Computed values

Formula & Space group & Method & E_form [eV/atom] \\
\hline
barium cerium palladium oxide (Ba2CePdO6) & Fm-3m, no. 225 & hybrid DFT (HSE06) & -2.35 \\
CaMnTiN3 & Cmcm & DFT (r2SCAN) & -1.25 \\
WSbO5 & P1, no. 1 & r2SCAN+rVV10 & -1.98 \\
SrBiNbO5 & P4/mmm & DFT (r2SCAN) & -2.46 \\